Calculated properties

At the binary-encounter-Bethe (BEB) theory on Hartree-Fock orbitals with an ωB97M-V threshold level, gaseous MoCl2(NCMe)2 (name: bis(acetonitrile)dichloromolybdenum) (remark: not checked against measurements; Hartree-Fock's electronic state may differ from DFT's) shows a 8 eV total electron ionisation (EI) cross-section of 0.185 Å², a 10 eV total electron ionisation (EI) cross-section of 0.646 Å², a 12 eV total electron ionisation (EI) cross-section of 2.36 Å², a 15 eV total electron ionisation (EI) cross-section of 5.53 Å², a 20 eV total electron ionisation (EI) cross-section of 10.7 Å² and a 30 eV total electron ionisation (EI) cross-section of 18.1 Å².

According to binary-encounter-Bethe (BEB) theory on Hartree-Fock orbitals with an ωB97M-V threshold, gaseous LaO (name: lanthanum monoxide) (remark: not checked against measurements; Hartree-Fock's electronic state may differ from DFT's) has a 8 eV total electron ionisation (EI) cross-section of 1.95 Å², a 10 eV total electron ionisation (EI) cross-section of 2.89 Å², a 12 eV total electron ionisation (EI) cross-section of 3.74 Å², a 15 eV total electron ionisation (EI) cross-section of 4.98 Å², a 20 eV total electron ionisation (EI) cross-section of 6.27 Å² and a 30 eV total electron ionisation (EI) cross-section of 7.44 Å².

According to binary-encounter-Bethe (BEB) theory on Hartree-Fock orbitals with an ωB97M-V threshold, gaseous Si(OMe) (name: methoxosilicon) (remark: not checked against measurements) has a 8 eV total electron ionisation (EI) cross-section of 0.426 Å², a 10 eV total electron ionisation (EI) cross-section of 0.949 Å², a 12 eV total electron ionisation (EI) cross-section of 1.44 Å², a 15 eV total electron ionisation (EI) cross-section of 2.37 Å², a 20 eV total electron ionisation (EI) cross-section of 3.94 Å² and a 30 eV total electron ionisation (EI) cross-section of 6.17 Å².

At the binary-encounter-Bethe (BEB) theory on Hartree-Fock orbitals with an ωB97M-V threshold level, gaseous InH(OEt) (name: ethoxohydridoindium) (remark: not checked against measurements) shows a 8 eV total electron ionisation (EI) cross-section of 0.0235 Å², a 10 eV total electron ionisation (EI) cross-section of 0.321 Å², a 12 eV total electron ionisation (EI) cross-section of 0.729 Å², a 15 eV total electron ionisation (EI) cross-section of 1.81 Å², a 20 eV total electron ionisation (EI) cross-section of 4.13 Å² and a 30 eV total electron ionisation (EI) cross-section of 7.46 Å².